{"compound": "low-cristobalite SiO2(101) with 4.9 single silanol groups per square nanometre", "system": "reaction O-H* + SiMe3(NEt2) → O-SiMe3* + HNEt2 (first ligand exchange), 1.63 nm² cell", "method": "r2SCAN+rVV10", "zero-point correction to the adsorption energy before reaction [eV]": -0.02, "zero-point correction to the reaction energy (from the separated reactants to the separated products) [eV]": 0.05}
{"compound": "bare (110)-oriented molybdenum surface", "system": "surface Mo atom (bonded to 10 Mo, and to C and Co of the adsorbate; level with the adsorbate-free surface's top heavy atom) beside the adsorbed product of the step CoCp(CO)2 → Co(C5H5)(CO)* + CO*, coverage 0.89 per nm²", "method": "r2SCAN on r2SCAN+rVV10 geometries", "remark": "the product may have lower forms", "Bader charge of Mo (ground state) [e]": 0.26, "Bader charge of Mo (with the core hole, counting its charge) [e]": -0.21}
{"compound": "amorphous-phase MgSiO3", "system": "reaction Mg-O + H2O → Mg-OH + H-O of one molecule with one Mg-O bond, at one 3.04 Å bond picked as typical, with the attacked Mg bonded to 5 O, and the leaving O to 2 Si at angles of 77° and 149° to the bond", "method": "rev-vdW-DF2 on r2SCAN+rVV10 geometries", "remark": "barely checked against measurements; a learned potential made the glass; other bonds change too; probably about 0.2 eV too low, to judge by coupled cluster on molecules; the search is unsure in glasses with a metal; includes the molecule's move from another atom, where it may react more easily; the attacked bond doesn't fully break", "activation barrier (from the molecule's lowest state beside the bond) [eV]": 1.63}
{"compound": "amorphous InGaZnO4 with a low mass density of 5.24 g cm⁻³", "system": "O atom (bonded to 1 In, 2 Ga and 1 Zn; 3.48 Å from the defect) at interstitial H (charge -1; as a hydroxyl; nearest metals Zn at 2.4 Å, Zn at 2.4 Å, Ga at 2.6 Å, In at 2.9 Å and In at 3.5 Å)", "method": "DFT-r2SCAN", "remark": "such values missed their lab check; a learned potential made the glass; it may ionize in a larger cell; metals trap two of the electrons, and in HSE06 such forms are almost never as stable as charge +1", "quadrupole coupling C_Q of ¹⁷O [MHz]": -3.57, "field-gradient asymmetry η": 0.52}
{"compound": "gas-phase reaction SiH3Cl + NH3 → SiH3(NH2) + HCl", "method": "r2SCAN-D4//PBE0-D3(BJ)", "remark": "not checked against measurements; the barrier from the reactants' complex may be much higher", "activation enthalpy at 298 K (one step, from separated reactants) [kJ/mol]": 49.2}
{"compound": "a-HfO2 (6.7 OH/nm²)", "system": "inhibitor layer of ethanethiol (bound by EtSH + OH* → C2H5S* + H2O), 1.19 nm² cell", "method": "optB88-vdW//r2SCAN+rVV10", "remark": "r2SCAN+rVV10 missed its lab check on layers' densities and losses; one patch of a glass that a learned potential made", "saturation coverage (until sites run out or further molecules gain over 0.5 eV less than the first) [molecules per nm²]": 4.2}
{"compound": "tungsten diselenide (WSe2)", "space_group": "P6_3/mmc", "system": "2H polytype, in tension along [0001], other stresses relaxed", "method": "r2SCAN+rVV10", "transverse strain (perpendicular to the load and to [2-1-10], at 1% tensile strain) [%]": 0.0, "transverse strain (perpendicular to the load and to [2-1-10], at 2.5% tensile strain) [%]": -0.1, "transverse strain (perpendicular to the load and to [2-1-10], at 5% tensile strain) [%]": -0.1, "transverse strain (perpendicular to the load and to [2-1-10], at 7.5% tensile strain) [%]": -0.2, "transverse strain (perpendicular to the load and to [2-1-10], at 8.8% tensile strain) [%]": -0.2, "transverse strain (perpendicular to the load and to [2-1-10], at 9.4% tensile strain) [%]": -0.2}
{"compound": "H loss from adsorbed CH3CCH to give CH3CC* and H* on Al/Ni-terminated NiAl(110) with 12.8 atoms/nm² of predeposited Al", "system": "0.94 nm² cell", "method": "rev-vdW-DF2", "remark": "this method missed its lab check on clean surfaces' barriers", "activation barrier from the adsorbed reactant [eV]": 1.86, "reverse activation barrier from the separately adsorbed products [eV]": 1.13, "energy of the transition state relative to the gas-phase reactant [eV]": 0.03, "energy of the transition state less that on the clean surface, both relative to the gas [eV]": 0.70}
{"compound": "4H-silicon carbide", "system": "C–H defect pair (C_Si–H_i), 4H polytype, charge 0, Cs symmetry, local vibrational mode: the 3rd highest of 5, a bend or wag of H across its bond to C", "method": "DFT-r2SCAN", "harmonic wavenumber [cm-1]": 1015, "harmonic wavenumber (¹³C in place of ¹²C at the defect's C) [cm-1]": 1014, "harmonic wavenumber (¹³C in place of ¹²C at a C 1.10 Å from the defect's H) [cm-1]": 1005}
{"compound": "single Hf adatom on free-standing pristine graphene", "method": "r2SCAN+rVV10", "remark": "not checked against measurements", "barrier to pass through the sheet from where it lands [eV]": 6.28}
{"compound": "single adatom of Mo on Cu(100) with one quarter of its top-layer sites taken by Pt", "method": "r2SCAN+rVV10", "remark": "functionals disagree on its spin; the added element's arrangement is assumed", "energy change on exchange with a surface atom [eV]": -0.577}
{"compound": "P42/nmc-phase ZrO2 with 3.12% Gd and 3.12% Ga cation substitution, compensated by vacancies on 1.56% of the O sites", "system": "stress-free, one quasi-random Zr30GdGaO63 cell", "method": "r2SCAN+rVV10", "effective coordination number of O": 3.3, "mean bond length of O [Å]": 2.146}
{"compound": "fifth intermediate in the aqueous cleavage of the Si-N bond of SiF3-N(SiH3)2 (a cluster model of silicon nitride) by H2PO4⁻", "system": "3 further explicit waters, etchant at 1 mol/L, associative path; at this point: adduct", "method": "B3LYP-D4/C-PCM", "Si-N distance (bond to the leaving group) [Å]": 1.998}
{"compound": "polar orthorhombic (Pca21) ZrO2 with Lu on 12.5% of the cation sites and Ta on 12.5% of the cation sites", "system": "stress-free, one quasi-random Zr24Lu4Ta4O64 cell", "method": "DFT-HSE06", "remark": "not checked against measurements", "lattice constant a [Å]": 5.272, "lattice constant b [Å]": 5.060, "lattice constant c [Å]": 5.090}
{"compound": "CF2O on Rh(211)", "method": "r2SCAN+rVV10//rev-vdW-DF2", "remark": "the same calculation in rev-vdW-DF2 missed its lab check on binding energies; some starts fell apart, so it may be short-lived; the slab's lower magnetic state isn't used", "harmonic free energy of adsorption at 10 Pa (200 °C) [eV]": 0.12, "harmonic free energy of adsorption at 10 Pa (300 °C) [eV]": 0.38, "harmonic free energy of adsorption at 10 Pa (400 °C) [eV]": 0.64}
{"compound": "dipolar dissociation (DD) channel e⁻ + OsF3 → F⁻ + [OsF2]⁺ + e⁻ (gas phase)", "method": "PBE0-D3(BJ)//ωB97X-D3(BJ)", "remark": "not checked against measurements", "thermochemical threshold energy at 0 K [eV]": 10.35}
{"compound": "removal of one neutral hydrogen atom from gaseous WH2F⁻ to leave WHF⁻", "method": "ωB97M-V//ωB97X-D3(BJ)", "remark": "not checked against measurements; a ground state's spin is unsure", "dissociation energy at 0 K [eV]": 2.82}
{"compound": "amorphous In-Ga-Zn oxide (In:Ga:Zn = 1:3:2)", "system": "O atom (neighbours Ga at 1.80 Å (which has 4 O), Zn at 1.99 Å (4 O), In at 2.06 Å (4 O); 2.81 Å from the defect) at interstitial H (charge -1; as H on metal; nearest metals In at 1.8 Å, Ga at 2.7 Å, Ga at 2.7 Å, Zn at 2.8 Å and Zn at 2.9 Å)", "method": "DFT-r2SCAN", "remark": "not checked against measurements; a learned potential made the glass; usually not the lowest form at this charge; without the cell's charged background, about 0.2 eV higher per unit of positive charge; with the core hole its sign may differ", "initial-state O 1s binding-energy shift (relative to its element's mean in the defect-free film) [eV]": -0.49, "initial-state O 1s binding-energy shift (relative to the same atom without the defect) [eV]": -0.44}
{"compound": "bare (111) facet of bixbyite-structured Sc2O3", "system": "reaction Sc(HCOO)3* + 3 H* (on O) → Sc vacancy holding 3 H + Sc(HCOO)3(g) at a top Sc atom (originally bonded to 5 O), 1.67 nm² cell", "method": "r2SCAN+rVV10", "remark": "not checked against measurements; a state may be metastable; the last uptake includes an O atom's return to its site", "desorption energy of the etch product [eV]": 4.99}
{"compound": "alpha-quartz germania", "space_group": "P3_121", "system": "H interstitial defect (H_i), charge 0, spin 1/2, about C1 symmetry, nucleus: O with 2 Ge at 1.74 to 1.82 Å, 1.82 Å from the atom with the most spin", "method": "r2SCAN on HSE06 geometries", "remark": "this charge is never the stable one; the sign means little, as η is near 1", "quadrupole coupling eQVzz/h of ¹⁷O [MHz]": 6.16}
{"compound": "MoO2Cl2/CoSi2(111), clean surface, Si-Co-Si trilayer termination", "system": "coverage 0.91 per nm², intact", "method": "r2SCAN+rVV10", "remark": "partly dissociated, with a bond stretched by over 18%", "deformation energy of the surface [eV]": 0.89, "deformation energy of the adsorbate [eV]": 8.85, "interaction energy of the deformed adsorbate and surface [eV]": -13.18, "nonlocal dispersion term of the adsorption energy [eV]": -0.59, "zero-point energy change on adsorption [eV]": 0.04, "highest harmonic wavenumber of the adsorbate [cm-1]": 798}
{"compound": "NMe3 adsorbed on β-Si3N4(0001) with 6.0 NH2 and 6.0 NH per nm²", "system": "coverage 0.67 per nm², intact", "method": "rev-vdW-DF2//r2SCAN+rVV10", "remark": "not checked against measurements", "adsorption energy (negative if bound) [eV]": -0.34}
{"compound": "one Sc atom on suspended single-layer 1H-WS2 containing one W vacancy", "method": "HSE06+rVV10 on r2SCAN+rVV10 geometries", "remark": "the same calculation in r2SCAN+rVV10 missed its lab check", "binding energy (at its deepest site, against the free atom, positive if bound) [eV]": 11.30, "energy relative to an adatom on the pristine sheet (at its deepest site) [eV]": -9.87}
{"compound": "the gas-phase dissociative electron attachment e⁻ + NiHCl → NiCl⁻ + H", "method": "PBE0-D3(BJ)//ωB97X-D3(BJ)", "remark": "not checked against measurements; a ground state's spin is unsure", "thermochemical threshold energy at 0 K [eV]": 0.97}